hybrid DFT (HSE06) gives N on O's site next to Si on Hf's site in HfO2 (Pca21) (charge 0, spin 1/2, on the O site with 3 Hf at a mean 2.10 Å, about C1 symmetry, nucleus: O with 3 Hf at 2.01 to 2.16 Å, 2.88 Å from the atom with the most spin) (remark: this charge is never the stable one; the electron may be partly the host's own) a net p spin on the atom (in its PAW sphere) of 0.013 electrons.

hybrid DFT (HSE06) gives Sc incorporated on the Ga sublattice next to Li incorporated on the Ga sublattice in wurtzite GaN (charge 0, spin 1, about Cs symmetry, nucleus: N with 3 Ga at 1.94 to 1.96 Å and 1 Li at 2.22 Å, with the most spin, mean of 2 alike) a net p spin on the atom (in its PAW sphere) of 0.502 electrons.

hybrid DFT (HSE06) predicts that an O interstitial next to Zr incorporated on the Y sublattice in cubic Y₂O₃ (Ia-3, no. 206) (charge 0, spin 1/2, on the Y site with 6 O at a mean 2.28 Å, about C1 symmetry, nucleus: O with 1 Zr at 2.15 Å and 3 Y at 2.22 to 2.34 Å, 2.51 Å from the atom with the most spin) (remark: this charge is never the stable one) has a net p spin on the atom (in its PAW sphere) of 0.016 electrons.

hybrid DFT (HSE06) gives an Al monovacancy next to Ga incorporated on the Al sublattice in α-Al₂O₃ (charge 0, spin 3/2, about C1 symmetry, nucleus: O with 4 Al at 1.86 to 2.07 Å, 4.82 Å from the atom with the most spin) (remark: a state with opposed spins is lower; the ground state is unsure) a net p spin on the atom (in its PAW sphere) of 0.124 electrons.

hybrid DFT (HSE06) predicts that N incorporated on the O sublattice next to Al incorporated on the Ge sublattice in alpha-quartz GeO₂ (charge +1, spin 1/2, about C1 symmetry, nucleus: O with 1 Al at 1.70 Å and 1 Ge at 1.71 Å, 2.56 Å from the atom with the most spin) has a net p spin on the atom (in its PAW sphere) of 0.011 electrons.

hybrid DFT (HSE06) predicts that Mn incorporated on the Hf sublattice in hafnium zirconium oxide (HfZrO₄) (Pc, no. 7) (polar orthorhombic phase, Hf and Zr in alternate (001) planes, charge -2, spin 5/2, about C1 symmetry, nucleus: O with 2 Zr at 2.07 to 2.20 Å, 1 Hf at 2.15 Å and 1 Mn at 2.34 Å, 2.34 Å from the atom with the most spin) has a net p spin on the atom (in its PAW sphere) of 0.015 electrons.

hybrid DFT (HSE06) gives Mn incorporated on the Ti sublattice in anatase TiO₂ (I4₁/amd, no. 141) (charge +1, spin 2, about Cs symmetry, nucleus: O with 3 Ti at 1.92 to 2.00 Å, 4.27 Å from the atom with the most spin, mean of 2 alike) (remark: a lower, rearranged state exists; a state with opposed spins is lower; the ground state is unsure) a net p spin on the atom (in its PAW sphere) of 0.030 electrons.

hybrid DFT (HSE06) gives Fe incorporated on the Ga sublattice next to F incorporated on the O sublattice in beta-Ga₂O₃ (charge +1, spin 5/2, on the O site with 3 Ga at a mean 1.91 Å and the Ga site with 6 O at a mean 2.00 Å, about C1 symmetry, nucleus: O with 3 Ga at 1.87 to 2.12 Å and 1 Fe at 1.98 Å, 1.98 Å from the atom with the most spin) a net p spin on the atom (in its PAW sphere) of 0.103 electrons.

hybrid DFT (HSE06) gives a N-on-O antisite defect next to B incorporated on the Si sublattice in sinoite (Si₂N₂O) (charge 0, spin 1, about C1 symmetry, nucleus: N with 1 B at 1.55 Å and 2 Si at 1.72 to 1.73 Å, 2.53 Å from the atom with the most spin) a net p spin on the atom (in its PAW sphere) of 0.044 electrons.

hybrid DFT (HSE06) predicts that Sr incorporated on the Zr sublattice next to C incorporated on the O sublattice in monoclinic ZrO₂ (P2₁/c, no. 14) (charge +1, spin 1/2, on the O site with 3 Zr at a mean 2.09 Å, about C1 symmetry, nucleus: O with 1 C at 1.44 Å and 4 Zr at 2.24 to 2.71 Å, 1.44 Å from the atom with the most spin) (remark: this charge is never the stable one) has a net p spin on the atom (in its PAW sphere) of 0.028 electrons.

hybrid DFT (HSE06) gives B on Mg's site next to B on Mg's site in MgO (Fm-3m) (charge +1, spin 1/2, about C2 symmetry, nucleus: O with 1 B at 1.49 Å and 5 Mg at 2.10 to 2.41 Å, 1.49 Å from the atom with the most spin, mean of 2 alike) (remark: this charge is never the stable one) a net p spin on the atom (in its PAW sphere) of 0.045 electrons.

hybrid DFT (HSE06) predicts that a Sn monovacancy next to Ta incorporated on the Sn sublattice in rutile SnO₂ (P4₂/mnm, no. 136) (charge -2, spin 1/2, about C1 symmetry, nucleus: O with 3 Sn at 2.07 to 2.08 Å, 2.63 Å from the atom with the most spin) has a net p spin on the atom (in its PAW sphere) of 0.055 electrons.

hybrid DFT (HSE06) gives N incorporated on the O sublattice next to N incorporated on the O sublattice in zircon (ZrSiO₄) (charge -1, spin 1/2, about C1 symmetry, nucleus: N with 1 Si at 1.66 Å and 2 Zr at 2.04 to 2.19 Å, part of the defect, 2.76 Å from the atom with the most spin) (remark: this charge is never the stable one) a net p spin on the atom (in its PAW sphere) of 0.091 electrons.

hybrid DFT (HSE06) predicts that Mg on In's site next to Sn on In's site in bixbyite In2O3 (Ia-3) (charge +1, spin 1/2, on the In site with 6 O at a mean 2.18 Å and the In site with 6 O at a mean 2.19 Å, about C1 symmetry, nucleus: O with 1 Mg at 2.09 Å and 3 In at 2.20 to 2.25 Å, 2.55 Å from the atom with the most spin) has a net p spin on the atom (in its PAW sphere) of 0.137 electrons.

hybrid DFT (HSE06) predicts that Ti incorporated on the Al sublattice next to Sc incorporated on the Al sublattice in w-AlN (charge -1, spin 1, about Cs symmetry, nucleus: N with 2 Al at 1.81 Å, 1 Ti at 2.03 Å and 1 Sc at 2.05 Å, 2.03 Å from the atom with the most spin) has a net p spin on the atom (in its PAW sphere) of -0.010 electrons.

hybrid DFT (HSE06) gives H at an interstitial site next to a Si-on-Hf antisite defect in zircon-type HfSiO₄ (charge +2, spin 1/2, about C1 symmetry, nucleus: O with 1 Si at 1.58 Å, 1 H at 1.81 Å and 1 Hf at 2.10 Å, 2.55 Å from the atom with the most spin) a net p spin on the atom (in its PAW sphere) of 0.060 electrons.

hybrid DFT (HSE06) predicts that Cr incorporated on the La sublattice in A-type La₂O₃ (charge -1, spin 2, about C1 symmetry, nucleus: O with 1 Cr at 2.05 Å and 3 La at 2.36 to 2.38 Å, 2.05 Å from the atom with the most spin) has a net p spin on the atom (in its PAW sphere) of -0.002 electrons.

hybrid DFT (HSE06) gives Rh incorporated on the Ti sublattice in tetragonal SrTiO₃ (I4/mcm, no. 140) (charge 0, spin 1/2, about C1 symmetry, nucleus: O with 1 Rh at 1.94 Å, 1 Ti at 2.01 Å and 2 Sr at 2.64 to 2.66 Å, 1.94 Å from the atom with the most spin) (remark: some of the distortion may be the host's own) a net p spin on the atom (in its PAW sphere) of 0.070 electrons.

hybrid DFT (HSE06) predicts that a substitutional O atom next to a substitutional Al atom in diamond (C) (charge 0, spin 1/2, about Cs symmetry, nucleus: O with 2 C at 1.45 Å and 1 Al at 1.71 Å, part of the defect, 2.09 Å from the atom with the most spin) has a net p spin on the atom (in its PAW sphere) of 0.056 electrons.

hybrid DFT (HSE06) gives Si incorporated on the Zn sublattice next to Cu incorporated on the Zn sublattice in wurtzite ZnO (charge +2, spin 1/2, about C1 symmetry, nucleus: O with 1 Cu at 1.88 Å and 3 Zn at 1.98 to 2.00 Å, 1.88 Å from the atom with the most spin) a net p spin on the atom (in its PAW sphere) of 0.051 electrons.

hybrid DFT (HSE06) predicts that Hf on Si's site next to Si on N's site in beta-Si3N4 (P63/m) (charge 0, spin 1/2, on the N site with 3 Si at a mean 1.74 Å, about C1 symmetry, nucleus: N with 3 Si at 1.71 to 1.72 Å, 3.87 Å from the atom with the most spin) has a net p spin on the atom (in its PAW sphere) of 0.014 electrons.